{"compound": "a-Al2O3/a-SiO2 stack", "system": "Al atom (bonded to 1 H at 1.63 Å and 3 O at 1.71 to 1.74 Å; bonded to the added H; 2.3 Å into the amorphous Al2O3 from the interface) at an O vacancy with added 2 H (charge 0; 2.2 Å into the amorphous Al2O3 from the interface) in a stack", "method": "hybrid DFT (HSE06)", "remark": "one small model of the interface", "intrinsic-atomic-orbital (IAO) charge of Al (ground state) [e]": 1.24}
{"compound": "Al2O3/Al0.25Ga0.75N(0001) interface", "system": "Al atom (bonded to 4 O at 1.79 to 1.94 Å and 1 Al at 2.46 Å; 1.5 Å from the defect's centre; 2.4 Å into the amorphous Al2O3 from the interface at the Ga face (0001) of Al0.25Ga0.75N) at an O vacancy (charge 0; 2.7 Å into the amorphous Al2O3 from the interface at the Ga face (0001) of Al0.25Ga0.75N) in a stack", "method": "hybrid DFT (HSE06)", "remark": "one small model of the interface; the glass has partly ordered; atoms move off their sites", "intrinsic-atomic-orbital (IAO) charge of Al (ground state) [e]": 0.98}
{"compound": "a-Al2O3/(-201) β-Ga2O3 heterostructure", "system": "Al atom (bonded to 1 H at 1.69 Å and 3 O at 1.77 to 1.78 Å; bonded to the added H; 0.5 Å into the amorphous Al2O3 from the interface) at an O vacancy with added 2 H (charge +2; 0.6 Å into the amorphous Al2O3 from the interface) in a stack", "method": "hybrid DFT (HSE06)", "remark": "one small model of the interface; the glass has partly ordered; atoms move off their sites", "intrinsic-atomic-orbital (IAO) charge of Al (ground state) [e]": 1.22}
{"compound": "amorphous Al2O3 on monolayer WSe2", "system": "Al atom (bonded to 4 O at 1.68 to 1.84 Å; 1.7 Å from the defect's centre; 2.4 Å into the amorphous Al2O3 from the interface) at an O dangling bond (backed by two Al) (charge -1; 1.5 Å into the amorphous Al2O3 from the interface) in a stack", "method": "HSE06 on HSE06+D3(BJ) geometries", "remark": "one small model of the interface", "intrinsic-atomic-orbital (IAO) charge of Al (ground state) [e]": 1.34}